When a C_O-Al_Zr pair in monoclinic ZrO2 (charge +2, spin 1/2, on the O site with 3 Zr at a mean 2.09 Å, about C1 symmetry, nucleus: Zr with 6 O at 2.02 to 2.29 Å and 1 C at 2.63 Å, 2.63 Å from the atom with the most spin) is calculated with HSE06, the net f spin on the atom (in its PAW sphere) is 0.001 electrons.
When N on O's site next to a vacancy of O in ZrSiO4 in I41/amd (charge 0, spin 1/2, about Cs symmetry, nucleus: Zr with 7 O at 2.06 to 2.24 Å, 3.76 Å from the atom with the most spin) is calculated with HSE06 (remark: this charge is never the stable one), the net f spin on the atom (in its PAW sphere) is 0.001 electrons.